First-principles data

SevenNet-l3i5 (machine-learned potential) gives PdO$_{2}$ (Pa$\bar{3}$, No. 205) an enthalpy of formation of 0.14 eV per atom.
SOGGA gives GaAl$_{4}$P$_{2}$As$_{3}$ (Imm2, No. 44) (remark: doubtful) a CBM effective mass of 0.36 mₑ.
MACE-MPA-0 (machine-learned potential) gives Ir$_{2}$CoAl$_{4}$ (R$\bar{3}$m, No. 166) (remark: without LO-TO splitting) a highest phonon wavenumber at q = 0 (without LO–TO splitting) of 341 1/cm.
r2SCAN predicts that HfPtZn$_{2}$ (Fm$\bar{3}$m, No. 225) has a volume per atom of 15.3 Å^3/atom.
r2SCAN predicts that TiVC (P4/nmm, No. 129) has an enthalpy of formation of -0.68 eV per atom.
PET-OMat-S (machine-learned potential) gives MgZn$_{3}$S$_{2}$Te$_{2}$ (C2, No. 5) (+0.8% axial strain in the [100] direction) a softest optical mode frequency at q = 0 (negative if unstable) of 66.34 1/cm.
PBEsol gives VNi$_{2}$Si$_{2}$ (I4/mmm, No. 139) a net spin moment of 0.19 μ_B/atom.
r2SCAN gives Bi$_{2}$InTe$_{2}$Se$_{2}$Cl (Cm, No. 8) (remark: doubtful: it relaxed to a cell whose proportions differ from the given one's by over 8%) a bulk modulus B$_{0}$ of 24 GPa.
optPBE-vdW predicts that Ca4Pd4ZnAg (C2/m) has an electronic density of states near the Fermi level (within about 0.4 eV) of 0.386 states/eV per atom and a mixing enthalpy with respect to Immm Ca$_{2}$Pd$_{2}$Zn and Immm Ca$_{2}$Pd$_{2}$Ag of -4.812 meV/atom.
r2SCAN predicts that LuMgNO (P4/mmm, No. 123) (under biaxial strain of +3% in the (110) plane, other dimensions fixed) (remark: without LO-TO splitting) has a highest phonon wavenumber at q = 0 (without LO–TO splitting) of 484 1/cm.
SCAN0 gives MgBi$_{4}$O$_{8}$ (P$\bar{1}$, No. 2) a theoretical minimum direct band gap of 2.725 eV.
HSE12s gives Sr$_{2}$NiP (Amm2, No. 38) (lattice fixed to that of Ca$_{2}$NiP) a theoretical E$_{gap}$ of 0.00 eV.
HSE06+D3(BJ) predicts that WNbS$_{3}$Te (P3m1, No. 156) has a theoretical E$_{gap}$ of 0.00 eV.
PBEsol gives K$_{2}$CuBi (Cmcm, No. 63) a softest optical mode frequency at q = 0 (negative if unstable) of -32.12 1/cm.
r2SCAN gives Mg2Bi2AsP (C2) (remark: doubtful: the cell and its end members may not have kept one structure) a mixing enthalpy with respect to C2 Mg$_{2}$AsP$_{3}$ and C2 Mg$_{2}$Bi$_{3}$As of 21.74 meV/atom.
r2SCAN gives Mo$_{2}$Si (I4/mcm, No. 140) ([100], [001] shear strain component = +1.8%) (remark: without LO-TO splitting) a highest phonon wavenumber at q = 0 (without LO–TO splitting) of 475 1/cm.
vdW-DF-cx predicts that Cu$_{2}$Si (P$\bar{6}$2m, No. 189) has an electronic density of states near the Fermi level (within about 0.2 eV) of 0.236 states/eV per atom.
HSE06 predicts that Ti$_{6}$Zn$_{2}$C (P$\bar{6}$2m, No. 189) has a theoretical E$_{gap}$ of 0.00 eV.
r2SCAN predicts that In$_{2}$Ga$_{2}$PSb$_{3}$ (P3m1, No. 156) (-1.6% axial strain in the [0001] direction) has a volume per atom of 29.5 Å^3/atom.
PBEsol gives BaRhGa$_{3}$ (I4mm, No. 107) a room-temperature resistivity of 33.3 μΩ cm.
PBEsol gives BaFe2PAs (I4mm) (+1.5% uniaxial strain along [100]) a volume per atom of 18.1 Å^3/atom.
PBEsol predicts that Be$_{2}$STe (I$\bar{4}$2d, No. 122) (+1.2% (001) biaxial strain) has a volume per atom of 18.0 Å^3/atom.
PBEsol gives HfZr$_{2}$GeC$_{4}$ (P3m1, No. 156) a C$_{13}$ of 110.0 GPa, a C$_{33}$ of 261.4 GPa, a C$_{44}$ of 32.64 GPa, a ν (Hill average) of 0.356, a polycrystalline longitudinal sound velocity of 5.700 km/s and a polycrystalline shear wave velocity of 2.696 km/s.
PBEsol predicts that ZrAu$_{3}$ (I4/mmm, No. 139) has a softest optical mode frequency at q = 0 (negative if unstable) of 100.0 1/cm.
PBEsol gives CsKSe$_{6}$At$_{2}$ (R3, No. 146) a softest optical mode frequency at q = 0 (negative if unstable) of 12.30 1/cm.
PBEsol predicts that SrLaNaSSe2 (Cmcm) has a polycrystalline shear wave velocity of 1.924 km/s and an elastic Debye temperature θ$_{D}$ of 215.2 K.
vdW-DF3-opt1 gives SrZrP$_{2}$O$_{8}$ (P$\bar{3}$, No. 147) (remark: doubtful: this method may have relaxed the cell to another structure than the given one) a volume per atom of 13.5 Å^3/atom.
MACE-MPA-0 (machine-learned potential) predicts that HfGeN$_{2}$O (I4mm, No. 107) has a volume per atom of 15.5 Å^3/atom.
PBEsol predicts that TaNb$_{2}$Mn (Immm, No. 71) (remark: without LO-TO splitting) has a highest phonon wavenumber at q = 0 (without LO–TO splitting) of 279 1/cm.
PET-OMat-S (machine-learned potential) predicts that RhCu$_{7}$ (Fm$\bar{3}$m, No. 225) has a bulk modulus B$_{0}$ of 155 GPa.
PBEsol predicts that orthorhombic LaGaO$_{3}$ ([100], [010] shear strain component = +2.4%) has an average nearest-neighbor distance of 2.059 angstrom, a shortest La–neighbor distance in the first coordination shell of 2.392 angstrom and a distance from lanthanum to the furthest atom in its first coordination sphere of 2.832 angstrom.
PET-OMAD-S (machine-learned potential) gives TiVW$_{2}$N$_{2}$ (Imm2, No. 44) an enthalpy of formation of -0.74 eV per atom.